{"compound": "ferroelectric lithium niobate", "space_group": "R3c, no. 161", "system": "Co substituting for Nb", "method": "DD-RSH-CAM", "remark": "this charge state isn't settled", "shortest Co–O bond length, q = -1 [Å]": 1.83, "Δr(Co) from the lattice site, q = -1 [Å]": 0.17, "shortest Co–O bond length, q = -3 [Å]": 2.04, "Δr(Co) from the lattice site, q = -3 [Å]": 0.06, "shortest Co–O bond length, q = -4 [Å]": 2.03, "Δr(Co) from the lattice site, q = -4 [Å]": 0.05}